- Ga6PSb5 in Pm, No. 6, neutral Va_Sb defect (site 1 of 5), 24-atom cell, from the pure elements: r2SCAN meta-GGA formation enthalpy 3.0 eV
- Au4In4Bi3Sb in Cm, neutral Au vacancy (next to 4 Bi, 3 In and 1 Sb), 36-atom cell, from the pure elements: HSE06 hybrid DFT (remark: doubtful: it includes the strain energy of another functional's geometry) formation enthalpy 0.5 eV
- ordered MoS0.25Se1.25Te0.5 in P1, No. 1, neutral S_Mo defect (site 1 of 4), 24-atom cell, from the pure elements: HSE06 hybrid DFT (remark: doubtful: it includes the strain energy of another functional's geometry) formation enthalpy 5.5 eV
- HfTaNb6 in Amm2, No. 38, neutral Va_Nb defect (site 4 of 4), 32-atom cell, from the pure elements: HSE06 hybrid DFT (remark: doubtful: it includes the strain energy of another functional's geometry) formation enthalpy 2.6 eV